Calculated properties

| compound | space group | case | theory | remark | result |
|---|---|---|---|---|---|
| β-trisilicon tetranitride | - | Sb atom occupying a N lattice site (Sb_N), charge +1, spin 1/2, on the N site with 3 Si at a mean 1.74 Å, about Cs symmetry, nucleus: N with 3 Si at 1.72 to 1.76 Å, 2.87 Å from the atom with the most spin, mean of 2 alike | HSE | this charge is never the stable one | isotropic hyperfine parameter A_iso of ¹⁴N 12.2 MHz; axial part b of the ¹⁴N hyperfine interaction (A∥ = a_iso + 2b) 2.69 MHz; ¹⁴N nuclear quadrupole coupling constant -2.46 MHz; asymmetry of the EFG tensor 0.40; atomic spin population (Voronoi partitioning) 0.052 electrons; s contribution to the site's PAW-sphere spin magnetisation 0.004 electrons |
| alpha-gallium(III) nitride | - | complex of a Ge atom occupying a Ga lattice site and a vacant Ga site (Ge_Ga–Va_Ga), charge 0, spin 1, about C1 symmetry, nucleus: N with 3 Ga at 1.92 to 1.93 Å, with the most spin | DD-PBE0 on HSE06 geometries | - | isotropic hyperfine parameter A_iso of ¹⁴N 16.7 MHz; axial part b of the ¹⁴N hyperfine interaction (A∥ = a_iso + 2b) 18.7 MHz; ¹⁴N nuclear quadrupole coupling constant 3.96 MHz; atomic spin population (Voronoi partitioning) 0.817 electrons |
| wurtzite aluminium nitride | No. 186 | antisite N on the Al sublattice (N_Al), charge +1, spin 1/2, about Cs symmetry, nucleus: N with 1 N at 1.44 Å and 3 Al at 1.98 to 2.11 Å, 1.44 Å from the atom with the most spin | r2SCAN on HSE06 geometries | in a test radical the isotropic part was over 25% off the all-electron value | isotropic hyperfine parameter A_iso of ¹⁴N 2.69 MHz; axial part b of the ¹⁴N hyperfine interaction (A∥ = a_iso + 2b) 4.03 MHz |
| sinoite (disilicon dinitride oxide) | - | Ti atom occupying a Si lattice site (Ti_Si), charge -2, spin 1, about C1 symmetry, nucleus: N with 2 Si at 1.64 Å and 1 Ti at 2.08 Å, 2.08 Å from the atom with the most spin | PBEsol on HSE06 geometries | this charge is never the stable one; the ground state is unsure | isotropic hyperfine parameter A_iso of ¹⁴N -3.28 MHz; axial part b of the ¹⁴N hyperfine interaction (A∥ = a_iso + 2b) 0.29 MHz; ¹⁴N nuclear quadrupole coupling constant 1.05 MHz; atomic spin population (Voronoi partitioning) 0.053 electrons |
| MgO | Fm-3m | N on O's site next to a vacancy of Mg, charge -2, spin 1/2, about C4v symmetry, nucleus: N with 5 Mg at 2.09 to 2.10 Å, part of the defect and with the most spin | DD-PBE0 on HSE06 geometries | - | isotropic hyperfine parameter A_iso of ¹⁴N 22.3 MHz; axial part b of the ¹⁴N hyperfine interaction (A∥ = a_iso + 2b) 37.6 MHz; ¹⁴N nuclear quadrupole coupling constant 6.79 MHz; atomic spin population (Voronoi partitioning) 0.857 electrons |
| c-elemental silicon | - | complex of Au on a lattice site and N on a lattice site (Au_Si–N_Si), charge +1, spin 1/2, about C1 symmetry, nucleus: N with 3 Si at 1.85 to 1.86 Å, part of the defect, 4.39 Å from the atom with the most spin | HSE | - | isotropic hyperfine parameter A_iso of ¹⁴N 0.00 MHz; axial part b of the ¹⁴N hyperfine interaction (A∥ = a_iso + 2b) 0.34 MHz; ¹⁴N nuclear quadrupole coupling constant -2.99 MHz; asymmetry of the EFG tensor 0.02; atomic spin population (Voronoi partitioning) 0.007 electrons; integrated p spin density inside the atomic PAW sphere 0.002 electrons |
| HfSiO4 | I41/amd | N on O's site next to interstitial H, charge +1, spin 1/2, about C1 symmetry, nucleus: N with 1 H at 1.03 Å, 1 Si at 1.75 Å and 2 Hf at 2.23 to 2.69 Å, part of the defect and with the most spin | DD-PBE0 on HSE06 geometries | this charge is never the stable one | isotropic hyperfine parameter A_iso of ¹⁴N 25.5 MHz; axial part b of the ¹⁴N hyperfine interaction (A∥ = a_iso + 2b) 38.4 MHz; ¹⁴N nuclear quadrupole coupling constant 4.69 MHz; atomic spin population (Voronoi partitioning) 0.742 electrons |
| cassiterite (stannic oxide) | - | complex of a N atom occupying an O lattice site and a vacant O site (N_O–Va_O), charge +2, spin 1/2, about C2v symmetry, nucleus: N with 3 Sn at 2.07 to 2.25 Å, part of the defect and with the most spin | HSE | - | isotropic hyperfine parameter A_iso of ¹⁴N 33.4 MHz; axial part b of the ¹⁴N hyperfine interaction (A∥ = a_iso + 2b) 42.2 MHz; ¹⁴N nuclear quadrupole coupling constant 3.44 MHz; asymmetry of the EFG tensor 0.06; atomic spin population (Voronoi partitioning) 0.942 electrons; s contribution to the site's PAW-sphere spin magnetisation 0.024 electrons |
| cubic boron nitride | - | H interstitial (H_i), charge 0, spin 1/2, about C3v symmetry, nucleus: N with 4 B at 1.55 to 1.56 Å, 3.66 Å from the atom with the most spin, mean of 3 alike | r2SCAN on HSE06 geometries | in a test radical the isotropic part was over 25% off the all-electron value | isotropic hyperfine parameter A_iso of ¹⁴N 9.16 MHz; axial part b of the ¹⁴N hyperfine interaction (A∥ = a_iso + 2b) 0.47 MHz |
| monoclinic HfO2 | P21/c | N on O's site next to N on O's site, charge +3, spin 1/2, on the O site with 3 Hf at a mean 2.08 Å and the O site with 3 Hf at a mean 2.08 Å, about C1 symmetry, nucleus: N with 1 N at 1.18 Å and 3 Hf at 2.33 to 2.84 Å, part of the defect and with the most spin, mean of 2 alike | r2SCAN on HSE06 geometries | in a test radical the isotropic part was over 25% off the all-electron value | isotropic hyperfine parameter A_iso of ¹⁴N 14.4 MHz; axial part b of the ¹⁴N hyperfine interaction (A∥ = a_iso + 2b) 21.6 MHz |
| cubic Y2O3 | Ia-3 | N on O's site, charge +2, spin 1/2, about C1 symmetry, nucleus: N with 1 O at 1.38 Å and 3 Y at 2.30 to 2.58 Å, part of the defect and with the most spin | DD-PBE0 on HSE06 geometries | - | isotropic hyperfine parameter A_iso of ¹⁴N 21.4 MHz; axial part b of the ¹⁴N hyperfine interaction (A∥ = a_iso + 2b) 34.7 MHz; ¹⁴N nuclear quadrupole coupling constant -7.59 MHz; atomic spin population (Voronoi partitioning) 0.707 electrons |
| α-quartz silicon dioxide | - | complex of a B atom occupying a Si lattice site and a N atom occupying an O lattice site (B_Si–N_O), charge -1, spin 1/2, about C1 symmetry, nucleus: N with 1 B at 1.53 Å and 1 Si at 1.69 Å, part of the defect and with the most spin | DD-PBE0 on HSE06 geometries | - | isotropic hyperfine parameter A_iso of ¹⁴N 29.5 MHz; axial part b of the ¹⁴N hyperfine interaction (A∥ = a_iso + 2b) 40.4 MHz; ¹⁴N nuclear quadrupole coupling constant 5.81 MHz; atomic spin population (Voronoi partitioning) 0.893 electrons |